First-principles data

Within PBEsol, random vacancies on the Rh sublattice of Rh2Si (Pnma) (6.2 per 100 lattice sites, or 9% of the Rh sites) (remark: the perfect host distorts too) is found to have a typical spacing from one silicon atom to the closest other silicon atom of 3.33 Å, a typical interatomic distance from silicon to the closest rhodium atom of 2.37 Å and a typical spacing from one rhodium atom to the closest other rhodium atom of 2.73 Å.

Within transition-state theory on optB88-vdW//r2SCAN+rVV10, the reaction C3H9OSi* + H2O → C3H10OSi + OH* at a full inhibitor layer of methoxytrimethylsilane (bound by SiMe3(OMe) + H* → SiC3H9* + CH4O; 2.5 per nm²) on amorphous HfO2 with 6.7×10¹⁴ OH/cm² (1.19 nm² cell, gas at 10 Pa) (remark: r2SCAN+rVV10 missed its lab check on layers' densities and losses; one patch of a glass that a learned potential made) is found to have a log10(r_net / s⁻¹) per site at 150 °C, competing reactions neglected of -0.8, a log10(r_net / s⁻¹) per site at 250 °C, competing reactions neglected of -0.5, a log10(r_net / s⁻¹) per site at 350 °C, competing reactions neglected of -0.4 and a log10(r_net / s⁻¹) per site at 450 °C, competing reactions neglected of -0.3.

Within r2SCAN+rVV10, the band of the scissor of SiH2 bonded to two Si (one mode per cell) at the reacting site before the step Cl* + H* → HCl(g) (with both atoms from the first of two neighbouring top atoms that aren't dimerised (SiH-Cl and SiH-H); each site atom also has an outer H) on (2×1) Si(001) with H termination everywhere else (2.4 nm² cell) (remark: not checked against measurements; this method's intensities are noisy on Si and Ge, and weak ones by twofold or more) is found to have an infrared intensity I⊥ (per cell, field perpendicular to the surface plane) of 17 km/mol.

Within r2SCAN+rVV10, a free-standing wurtzite (P6_3mc) GaN(0001) slab with 6 cation layers (bare) (remark: not checked against measurements) is found to have a cation layer 1–2 spacing (numbering from the +P face) of 2.627 Å, a cation layer 2–3 spacing (numbering from the +P face) of 2.582 Å, a cation layer 3–4 spacing (numbering from the +P face) of 2.581 Å, a cation layer 4–5 spacing (numbering from the +P face) of 2.586 Å and a cation layer 5–6 spacing (numbering from the +P face) of 2.607 Å.

the reaction SiHOCH(CH2N(CH3)2)(CH3)* → dmap* + SiH* on Ni-terminated δ-Ni2Si(100) (axes b < a < c) (dmap: 1-dimethylamino-2-propoxide) was studied in harmonic transition-state theory on r2SCAN+rVV10//rev-vdW-DF2 (remark: the same calculation in rev-vdW-DF2 missed its lab check on barriers), where its log10 k_fwd (s⁻¹) at 200 °C equals 4.6, its log10 k_fwd (s⁻¹) at 300 °C equals 6.0, its log10 k_fwd (s⁻¹) at 400 °C equals 7.0 and its common logarithm of the rate constant of the back reaction in s⁻¹ per site, at 300 °C and unit coverages equals 5.9.

HF2⁻-induced splitting of Si(OSiH3)2(OCH3)-OSiH3 (SiO2 model cluster) at its Si–O bond under aqueous conditions (3 further explicit waters, etchant at 1 mol/L, associative path) was studied in ωB97M-V/C-PCM//B3LYP-D4 (remark: this method missed its lab check; the change with temperature is unreliable), where its log10 of the per-bond transition state theory rate in s⁻¹ at 80 °C in 1 M etchant equals 1.8.

C on Al's site in wurtzite AlN (P63mc) (charge +1, no free-carrier scattering, 1e20 defects/cm³, averaged over directions) was studied in r2SCAN + T-matrix and Boltzmann transport (remark: this method missed its lab check on dopants that give free carriers), where its lattice thermal conductivity κL at 300 K in the mass-only approximation for defect scattering equals 300 W m⁻¹ K⁻¹.

(Mg, Ti)-codoped w-GaN with Mg on 4.17% and Ti on 4.17% of cation sites (stress-free, one quasi-random Ga44Mg2Ti2N48 cell) was studied in r²SCAN (remark: not checked against measurements), where its unit-cell edge length a equals 3.196 Å and its cell parameter c equals 5.187 Å.

A C atom (bonded to 2 H, O and C) of intact adsorbed EtOH on pristine (010) facet of Pnma NiSi (smallest lattice constant b) (coverage 0.89 per nm²) was studied in PBEsol ΔSCF on r2SCAN+rVV10 geometries (remark: its lab check passed, but had no case like this; the thin slab distorts; the surface is metastable, as it has a lower form), where its EB(C 1s) (EF = 0, calibrated to one experimental line) equals 286.95 eV.

Within HSE06, Mg_Si–O_N in beta-Si3N4 (P6_3/m) (charge 0, spin 1/2, on the N site with 3 Si at a mean 1.74 Å, about C1 symmetry, nucleus: O with 2 Si at 1.68 to 1.70 Å and 1 Mg at 1.96 Å, part of the defect, 3.2 Å from the atom with the most spin) is found to have a ¹⁷O HFC principal value Aii (lowest in magnitude) of 1.10 MHz, a principal component of A(¹⁷O) with the second-largest magnitude of 1.73 MHz, a largest-magnitude principal value of the ¹⁷O hyperfine tensor of 1.88 MHz and an A_iso^core(¹⁷O) of 0.05 MHz.

Within DD-RSH-CAM, the Pb_Zr defect in ordered Hf0.5Zr0.5O2 (Cmmm) (remark: this charge state isn't settled) is found to have a nearest-neighbor Pb-O distance (charge state +2) of 2.03 Å, a Pb displacement from the ideal lattice site, charge state +2 of 0.35 Å, a nearest-neighbor Pb-O distance (charge state +1) of 2.09 Å, a Pb displacement from the ideal lattice site, charge state +1 of 0.14 Å, a nearest-neighbor Pb-O distance (charge state 0) of 2.13 Å and a Pb displacement from the ideal lattice site, charge state 0 of 0.00 Å.

CNH* → CN* + H* on the Al-terminated RuAl(100) surface was studied in rev-vdW-DF2 (remark: a much lower path may exist), where its TS N···H distance (bond cleavage) equals 1.46 Å, its imaginary frequency of the transition state (magnitude, rigid slab) equals 993 cm⁻¹, its Bader charge on the adsorbate in the transition state (net) equals -1.67 e and its ΔZPE‡ (forward) equals -0.18 eV.

the dissociation of Ir(acac)(CO)2* into Ir(CO)2* and acac* on the Ir(111) surface (acac: acetylacetonate) was studied in harmonic transition-state theory on rev-vdW-DF2 (remark: this method missed its lab check on barriers; a much lower path may exist; DFT didn't follow the whole path), where its log10 k_fwd (s⁻¹) at 200 °C equals 0.5, its log10 k_fwd (s⁻¹) at 300 °C equals 2.6, its log10 k_fwd (s⁻¹) at 400 °C equals 4.1, its common logarithm of the rate constant of the back reaction in s⁻¹ per site, at 300 °C and unit coverages equals 5.5 and its log10 γ at 300 °C, γ = reaction probability per gas-surface collision equals 0.0.

An In atom (bonded to 5 O; 3.62 Å from the defect) at an O vacancy holding two H (charge 0; as two H on metals; the missing O was bonded to 2 In and 2 Zn; nearest metals In at 2.0 Å, Zn at 2.2 Å, In at 2.3 Å, Zn at 2.5 Å and Zn at 3.5 Å) in reduced-density amorphous InGaZnO4 (ρ = 5.53 g cm⁻³) was studied in r²SCAN (remark: not checked against measurements; a learned potential made the glass; with the core hole its sign may differ), where its In 1s XPS binding energy shift (initial-state approximation) referenced to the mean of all In sites in the defect-free film equals 0.50 eV and its In 1s binding energy shift in the initial-state approximation, relative to the same atom without the defect equals 0.08 eV.

Within ωB97M-V/C-PCM//B3LYP-D4, the aqueous cleavage of the Si-O bond of Si(OPO(OH)2)(OSiH3)2-OSiH3 (a cluster model of SiO2) by F⁻ (3 further explicit waters, etchant at 1 mol/L, associative path) (remark: this method missed its lab check) is found to have a maximum Gibbs energy rise from the reactants or any minimum to a later transition state at 25 °C of 18.5 kJ mol⁻¹ and a log10 of the per-bond transition state theory rate in s⁻¹ at 25 °C in 1 M etchant of 9.6.

Within optB88-vdW on rev-vdW-DF2 geometries, an ordered monolayer of the thiol C10H5F17S (R-SH → RS* + ½ H2, R = 1H,1H,2H,2H-perfluorodecyl) on bare (110)-oriented molybdenum surface (2.38 molecules per nm², 1 per cell) (remark: not checked against measurements) is found to have a ΔE_rxn per molecule (vs uncoated surface + gas, negative if favourable) of -3.55 eV.